DFT results

crystal & symmetry & case & theory & remark & conduction band minimum below the vacuum level [eV] & experiment \\
\hline
lutetium orthovanadate & P2/c, no. 13 & (001) surface, 10.1 Å film & HISS & - & 4.58 & - \\
GaB3N3P & P3m1 & (11-20) surface, 7.2 Å film & optPBE-vdW & - & 4.13 & - \\
orthorhombic silver gallium sulfide & - & (010) surface, 4.0 Å film & GAM & - & 3.59 & - \\
In$_2$GaAs$_3$ & C222$_1$, no. 20 & (110) surface, 17.0 Å film & HSE06 & - & 3.67 & - \\
CsClF$_2$ & C2/m, no. 12 & (100) surface, 12.5 Å film & TPSS & - & 2.98 & - \\
Hf$_3$S$_4$Se$_2$ & P31m, no. 157 & 2D slab, 3 layers & rev-vdW-DF2 & doubtful & 5.40 & - \\
15R-zinc sulfide & R3m, no. 160 & (11$\bar{2}$0) surface, 3.8 Å film & PBEsol & - & 3.16 & ZnS (phase not stated): electron affinity = 3.9 eV (300 K) \\
CaZnPH & P6$_3$mc, no. 186 & (11$\bar{2}$0) surface, 4.0 Å film & BLYP & - & 1.95 & - \\
Ba$_2$PdPH & P2$_1$/m, no. 11 & (010) surface, 8.8 Å film & PBEsol & - & 1.74 & - \\
Rb3Mn2Br7 & I4/mmm & (001) surface, 13.6 Å film & PBEsol & not the ground state & 3.15 & - \\
scheelite-type LiBiF$_4$ & - & (001) surface, 8.4 Å film & PBEsol & - & 3.31 & - \\
yttrium bromide & - & neutral vacant Br site in a sheet, 32-atom cell & HSEsol & doubtful: the cell's symmetry or starting geometry may have kept it from a lower structure & 3.31 & - \\
NaCa3Bi2H & Immm & (100) surface, 9.2 Å film & PBEsol & - & 2.68 & - \\
CoIn$_2$ & I4/mcm, no. 140 & (101) surface, 4.2 Å film & TASK & - & 3.62 & - \\
In$_4$AlP$_3$Sb$_2$ & I$\bar{4}$m2, no. 119 & (100) surface, 4.3 Å film & r2SCAN & - & 3.73 & - \\
KYO$_2$ & P6$_3$/mmc, no. 194 & (11$\bar{2}$0) surface, 6.9 Å film & PBEsol & - & 1.03 & - \\
CsHgFCl$_2$ & P2$_1$/m, no. 11 & (010) surface, 9.0 Å film & MS-B86bl & doubtful: the cells may differ in a second way, such as a distortion that only some of them made, so their differences needn't come from the stated change & 3.06 & - \\
RbKS & Pnma, no. 62 & (110) surface, 10.6 Å film & LDA & - & 1.10 & - \\
Ga$_4$AlP$_3$As$_2$ & R3m, no. 160 & (11$\bar{2}$0) surface, 7.8 Å film & r2SCAN+SOC & - & 4.08 & - \\
LiC$_2$HO$_2$ & P$\bar{1}$, no. 2 & (010) surface, 9.4 Å film & N12 & - & 2.91 & - \\
Cs$_2$SnBr$_4$I$_2$ & I4/mmm, no. 139 & (100) surface, 7.9 Å film & r2SCAN & - & 4.99 & - \\
NiGeO3 & R-3 & (11-20) surface, 9.9 Å film & PBEsol & - & 5.80 & - \\
ordered PtS$_{0.75}$Se$_{1.25}$ & Cm, no. 8 & 2D slab, 2 layers & HSE06+D3 & doubtful & 4.05 & - \\
SnS & P4/nmm & (001) surface, 5.7 Å film & HSE06 & - & 2.88 & SnS (Pnma): electron affinity = 3.65 eV (single crystal, 300 K, XPS and IPES) \\